cubic Fe1 Hf1 Ru1 Sc1 in #216 by MACE-MPA-0 (machine-learned potential) -> v_L (polycrystal) 5.318 km/s, transverse sound velocity v_t of the polycrystalline aggregate 2.893 km/s, Debye temperature derived from elastic moduli 380.4 K
orthorhombic Bi2 Sc3 Se1 in #71 by LDA -> mean atomic volume 23.2 A^3/atom
rhombohedral ordered In0.6Al0.4Sb0.4As0.6 in #160, +2% uniaxial strain parallel to [1-100] by PET-MAD-S 1.6 (machine-learned potential) (remark: without LO-TO splitting) -> highest optical phonon frequency at Γ 354 cm⁻¹
trigonal As3 Ga1 In5 P3 in #156 by HSE (remark: doubtful: it includes the strain energy of another functional's geometry) -> enthalpy of formation -0.35 eV/atom
rhombohedral Hf1 In2 Mg1 O6 in #146 by SCAN -> calculated E_g 3.20 eV
orthorhombic Be1 Se2 Zn1 in #33 by GGA-PBEsol -> lowest optical-branch frequency at the BZ center (negative for an imaginary mode) 65.89 cm⁻¹, ⟨ε_∞⟩ 6.683, zero-frequency electronic refractive index (directional average) 2.585
rhombohedral N2 Sn2 Sr1 in #166 by rev-vdW-DF2 -> m_e* 0.15 mₑ
orthorhombic Al3 Cu2 Sc1 Zn1 Zr2 in #38 by GGA-PBEsol -> lowest optical-branch frequency at the BZ center (negative for an imaginary mode) 126.6 cm⁻¹